monoclinic BiSbTe3 (P2/m, no. 10), Gd replacing Sb, atomically ordered alloy by r²SCAN+rVV10 with HSE06 band edges (remark: this method missed its lab check) -> only stable charge state 0.00 e
cubic ordered AlSb0.75As0.25 (P-43m, no. 215), N replacing As, atomically ordered alloy by HSE06 hybrid DFT -> only stable charge state 0.00 e
triclinic ordered GeSe0.75S0.25 (P-1, no. 2), Te replacing S, atomically ordered alloy by r²SCAN+rVV10 with HSE06 band edges -> only stable charge state 0.00 e